Simulation summary

compound; case; functional; remark; result
non-crystalline In–Ga–Zn oxide with [In]:[Ga]:[Zn] = 2:1:3; O atom (neighbours Zn at 1.92 Å (which has 4 O), In at 2.10 Å (6 O), In at 2.15 Å (6 O), In at 2.25 Å (6 O)), no defects, quench no. 1, restructured to lower energy, spectral broadening 1 eV, energy calibration based on the experimental peak position of ZnO; r2SCAN with a full core hole; "such values missed their lab check; a learned potential made the glass"; "oxygen K-edge XAS onset (0.25 Mb cross-section threshold) 531.94 eV; spectral centroid Ec of the oxygen K-edge absorption in the range 528 to 548 eV 538.80 eV; 1st peak energy in O K-XANES (of 2 peaks) 533.8 eV; energy of the 2nd of 2 maxima in the oxygen K-edge X-ray absorption spectrum 541.8 eV"
amorphous Ga-Zn mixed oxide with a molar Ga-to-Zn ratio of 1:2; "O atom (neighbours Ga at 1.87 Å (which has 4 O), Ga at 1.91 Å (4 O), Ga at 2.01 Å (5 O), Zn at 2.37 Å (4 O); 2.94 Å from the defect) at an O vacancy (charge 0; the missing O was bonded to 1 Ga and 2 Zn; nearest metals Ga at 1.5 Å, Zn at 1.5 Å, Zn at 1.9 Å, Ga at 3.0 Å and Zn at 3.3 Å), spectral broadening 1 eV, measured ZnO peak used as the energy calibration standard"; r2SCAN with half a core hole; "such values missed their lab check; a learned potential made the glass"; "oxygen K-edge XAS onset (0.25 Mb cross-section threshold) 532.77 eV; spectral centroid Ec of the oxygen K-edge absorption in the range 528 to 548 eV 539.24 eV; 1st peak energy in O K-XANES (of 3 peaks) 535.4 eV; energy of the 2nd of 3 maxima in the oxygen K-edge X-ray absorption spectrum 538.0 eV; O K-edge XANES peak position (peak 3 of 3) 543.0 eV"
non-crystalline In–Ga–Zn oxide with [In]:[Ga]:[Zn] = 4:1:1; "O atom (of a hydroxyl; neighbours Ga at 2.05 Å (which has 6 O), In at 2.26 Å (5 O), In at 2.34 Å (6 O); H at 0.991 Å; 0.99 Å from the defect) at interstitial H (charge +1; as a hydroxyl; nearest metals Ga at 2.7 Å, In at 2.7 Å, In at 2.8 Å, In at 2.9 Å and In at 3.0 Å), spectral broadening 1 eV, measured ZnO peak used as the energy calibration standard"; LAK with a full core hole on r2SCAN geometries; "such values missed their lab check; a learned potential made the glass; includes a lasting rearrangement of the glass"; "oxygen K-edge XAS onset (0.25 Mb cross-section threshold) 532.94 eV; spectral centroid Ec of the oxygen K-edge absorption in the range 528 to 548 eV 539.52 eV; 1st peak energy in O K-XANES (of 4 peaks) 536.7 eV; energy of the 2nd of 4 maxima in the oxygen K-edge X-ray absorption spectrum 538.1 eV; O K-edge XANES peak position (peak 3 of 4) 540.2 eV; 4th peak energy in O K-XANES (of 4 peaks) 542.4 eV"
amorphous In-Ga-Zn oxide (In:Ga:Zn = 3:2:1); O atom (neighbours Zn at 1.93 Å (which has 4 O), Zn at 1.96 Å (5 O), Zn at 1.97 Å (4 O), In at 2.08 Å (5 O)), defect-free, quenched sample 3, 1 eV broadening, energy scale calibrated to ZnO's measured peak; r2SCAN with half a core hole; "such values missed their lab check; a learned potential made the glass"; "oxygen K-edge XAS onset (0.25 Mb cross-section threshold) 532.27 eV; spectral centroid Ec of the oxygen K-edge absorption in the range 528 to 548 eV 538.97 eV; 1st peak energy in O K-XANES (of 3 peaks) 536.1 eV; energy of the 2nd of 3 maxima in the oxygen K-edge X-ray absorption spectrum 539.4 eV; O K-edge XANES peak position (peak 3 of 3) 546.5 eV"
amorphous Ga-Zn mixed oxide with a molar Ga-to-Zn ratio of 5:1; O atom (neighbours Ga at 1.85 Å (which has 4 O), Ga at 1.86 Å (5 O), Zn at 2.01 Å (5 O)), no defects, quench no. 1, restructured to lower energy, spectral broadening 1 eV, energy calibration based on the experimental peak position of ZnO; r2SCAN with half a core hole; "such values missed their lab check; a learned potential made the glass"; "oxygen K-edge XAS onset (0.25 Mb cross-section threshold) 532.72 eV; spectral centroid Ec of the oxygen K-edge absorption in the range 528 to 548 eV 539.16 eV; 1st peak energy in O K-XANES (of 3 peaks) 534.6 eV; energy of the 2nd of 3 maxima in the oxygen K-edge X-ray absorption spectrum 538.9 eV; O K-edge XANES peak position (peak 3 of 3) 542.8 eV"
non-crystalline In–Ga–Zn oxide with [In]:[Ga]:[Zn] = 3:1:1; O atom (neighbours Ga at 1.93 Å (which has 5 O), In at 2.07 Å (6 O), In at 2.19 Å (6 O)), non-defective cell, melt-quench realization 7, spectrum broadened by 1 eV, photon energies calibrated using the experimental ZnO peak; LAK with a full core hole on r2SCAN geometries; "such values missed their lab check; a learned potential made the glass"; "oxygen K-edge XAS onset (0.25 Mb cross-section threshold) 531.65 eV; spectral centroid Ec of the oxygen K-edge absorption in the range 528 to 548 eV 538.56 eV; 1st peak energy in O K-XANES (of 4 peaks) 534.3 eV; energy of the 2nd of 4 maxima in the oxygen K-edge X-ray absorption spectrum 537.1 eV; O K-edge XANES peak position (peak 3 of 4) 540.2 eV; 4th peak energy in O K-XANES (of 4 peaks) 542.9 eV"
InGaZnO4 (amorphous); "O atom (neighbours Ga at 1.85 Å (which has 4 O), Zn at 1.99 Å (4 O), Zn at 2.00 Å (4 O), In at 2.44 Å (5 O); 1.94 Å from the defect) at an O vacancy (charge +2; the missing O was bonded to 1 In and 2 Zn; nearest metals Zn at 2.0 Å, In at 2.2 Å, Zn at 2.4 Å, Ga at 2.7 Å and Ga at 2.7 Å), spectral broadening 1 eV, measured ZnO peak used as the energy calibration standard"; r2SCAN with half a core hole; "such values missed their lab check; a learned potential made the glass"; "oxygen K-edge XAS onset (0.25 Mb cross-section threshold) 532.07 eV; spectral centroid Ec of the oxygen K-edge absorption in the range 528 to 548 eV 538.68 eV; 1st peak energy in O K-XANES (of 3 peaks) 534.7 eV; energy of the 2nd of 3 maxima in the oxygen K-edge X-ray absorption spectrum 536.3 eV; O K-edge XANES peak position (peak 3 of 3) 540.8 eV"
amorphous In-Zn mixed oxide with a molar In-to-Zn ratio of 2:1; "O atom (neighbours In at 2.12 Å (which has 5 O), In at 2.13 Å (5 O), In at 2.42 Å (5 O), In at 2.49 Å (6 O); 2.44 Å from the defect) at an O vacancy (charge +2; the missing O was bonded to 4 In; nearest metals In at 2.4 Å, In at 2.4 Å, In at 2.7 Å, In at 2.9 Å and Zn at 3.6 Å), spectral broadening 1 eV, measured ZnO peak used as the energy calibration standard"; r2SCAN with half a core hole; "such values missed their lab check; a learned potential made the glass"; "oxygen K-edge XAS onset (0.25 Mb cross-section threshold) 530.63 eV; spectral centroid Ec of the oxygen K-edge absorption in the range 528 to 548 eV 537.88 eV; 1st peak energy in O K-XANES (of 3 peaks) 532.7 eV; energy of the 2nd of 3 maxima in the oxygen K-edge X-ray absorption spectrum 538.2 eV; O K-edge XANES peak position (peak 3 of 3) 544.2 eV"
amorphous In-Zn mixed oxide with a molar In-to-Zn ratio of 1:3; mean spectrum of 8 random O atoms, non-defective cell, melt-quench realization 5, spectrum broadened by 1 eV, photon energies calibrated using the experimental ZnO peak; r2SCAN with half a core hole; "such values missed their lab check; a learned potential made the glass"; "oxygen K-edge XAS onset (0.25 Mb cross-section threshold) 531.73 eV; spectral centroid Ec of the oxygen K-edge absorption in the range 528 to 548 eV 538.74 eV; O K-edge XAS peak position (only peak) 536.4 eV"
amorphous In-Ga mixed oxide with a molar In-to-Ga ratio of 1:2; O atom (neighbours Ga at 1.91 Å (which has 5 O), In at 2.14 Å (5 O), In at 2.16 Å (5 O)), non-defective cell, melt-quench realization 5, spectrum broadened by 1 eV, photon energies calibrated using the experimental ZnO peak; r2SCAN with half a core hole; "such values missed their lab check; a learned potential made the glass"; "oxygen K-edge XAS onset (0.25 Mb cross-section threshold) 531.51 eV; spectral centroid Ec of the oxygen K-edge absorption in the range 528 to 548 eV 538.39 eV; 1st peak energy in O K-XANES (of 3 peaks) 534.1 eV; energy of the 2nd of 3 maxima in the oxygen K-edge X-ray absorption spectrum 536.1 eV; O K-edge XANES peak position (peak 3 of 3) 539.4 eV"
non-crystalline In–Ga–Zn oxide with [In]:[Ga]:[Zn] = 1:1:2; "O atom (neighbours In at 2.04 Å (which has 5 O), In at 2.12 Å (6 O), In at 2.23 Å (6 O), Zn at 2.25 Å (5 O); 3.05 Å from the defect) at an O vacancy (charge +2; the missing O was bonded to 2 In, 1 Ga and 1 Zn; nearest metals In at 2.3 Å, Zn at 2.5 Å, Ga at 2.8 Å, In at 2.8 Å and Ga at 3.0 Å), spectral broadening 1 eV, measured ZnO peak used as the energy calibration standard"; LAK with a full core hole on r2SCAN geometries; "such values missed their lab check; a learned potential made the glass"; "oxygen K-edge XAS onset (0.25 Mb cross-section threshold) 531.17 eV; spectral centroid Ec of the oxygen K-edge absorption in the range 528 to 548 eV 538.20 eV; 1st peak energy in O K-XANES (of 3 peaks) 534.1 eV; energy of the 2nd of 3 maxima in the oxygen K-edge X-ray absorption spectrum 537.9 eV; O K-edge XANES peak position (peak 3 of 3) 541.1 eV"
non-crystalline In–Ga–Zn oxide with [In]:[Ga]:[Zn] = 1:3:6; O atom (neighbours Zn at 2.04 Å (which has 4 O), Ga at 2.07 Å (5 O), In at 2.17 Å (5 O), In at 2.24 Å (6 O)), non-defective cell, melt-quench realization 6, spectrum broadened by 1 eV, photon energies calibrated using the experimental ZnO peak; r2SCAN with half a core hole; "such values missed their lab check; a learned potential made the glass"; "oxygen K-edge XAS onset (0.25 Mb cross-section threshold) 531.70 eV; spectral centroid Ec of the oxygen K-edge absorption in the range 528 to 548 eV 538.39 eV; 1st peak energy in O K-XANES (of 2 peaks) 537.4 eV; energy of the 2nd of 2 maxima in the oxygen K-edge X-ray absorption spectrum 543.0 eV"
amorphous In-Zn oxide (In:Zn = 5:1); O atom (neighbours Zn at 1.98 Å (which has 4 O), In at 2.14 Å (5 O), In at 2.15 Å (6 O), In at 2.39 Å (5 O)), defect-free, quenched sample 3, 1 eV broadening, energy scale calibrated to ZnO's measured peak; r2SCAN with a full core hole; "such values missed their lab check; a learned potential made the glass"; "oxygen K-edge XAS onset (0.25 Mb cross-section threshold) 531.30 eV; spectral centroid Ec of the oxygen K-edge absorption in the range 528 to 548 eV 538.37 eV; 1st peak energy in O K-XANES (of 4 peaks) 533.1 eV; energy of the 2nd of 4 maxima in the oxygen K-edge X-ray absorption spectrum 535.3 eV; O K-edge XANES peak position (peak 3 of 4) 538.4 eV; 4th peak energy in O K-XANES (of 4 peaks) 543.1 eV"
amorphous Ga-Zn mixed oxide with a molar Ga-to-Zn ratio of 1:1; O atom (neighbours Ga at 1.91 Å (which has 5 O), Zn at 1.98 Å (4 O), Zn at 2.00 Å (5 O), Zn at 2.02 Å (4 O)), non-defective cell, melt-quench realization 8, spectrum broadened by 1 eV, photon energies calibrated using the experimental ZnO peak; r2SCAN with half a core hole; "such values missed their lab check; a learned potential made the glass"; "oxygen K-edge XAS onset (0.25 Mb cross-section threshold) 532.28 eV; spectral centroid Ec of the oxygen K-edge absorption in the range 528 to 548 eV 539.29 eV; 1st peak energy in O K-XANES (of 2 peaks) 537.9 eV; energy of the 2nd of 2 maxima in the oxygen K-edge X-ray absorption spectrum 541.6 eV"
non-crystalline In–Ga–Zn oxide with [In]:[Ga]:[Zn] = 1:3:2; O atom (neighbours Ga at 1.84 Å (which has 4 O), Zn at 2.01 Å (4 O), In at 2.05 Å (5 O)), non-defective cell, melt-quench realization 5, spectrum broadened by 1 eV, photon energies calibrated using the experimental ZnO peak; LAK with a full core hole on r2SCAN geometries; "such values missed their lab check; a learned potential made the glass"; "oxygen K-edge XAS onset (0.25 Mb cross-section threshold) 531.92 eV; spectral centroid Ec of the oxygen K-edge absorption in the range 528 to 548 eV 538.51 eV; 1st peak energy in O K-XANES (of 2 peaks) 537.8 eV; energy of the 2nd of 2 maxima in the oxygen K-edge X-ray absorption spectrum 544.6 eV"
amorphous In-Ga-Zn oxide (In:Ga:Zn = 2:1:1); O atom (neighbours In at 2.08 Å (which has 6 O), In at 2.09 Å (6 O), In at 2.16 Å (6 O)), defect-free, quenched sample 8, 1 eV broadening, energy scale calibrated to ZnO's measured peak; r2SCAN with a full core hole; "such values missed their lab check; a learned potential made the glass"; "oxygen K-edge XAS onset (0.25 Mb cross-section threshold) 531.45 eV; spectral centroid Ec of the oxygen K-edge absorption in the range 528 to 548 eV 538.07 eV; 1st peak energy in O K-XANES (of 2 peaks) 533.1 eV; energy of the 2nd of 2 maxima in the oxygen K-edge X-ray absorption spectrum 538.2 eV"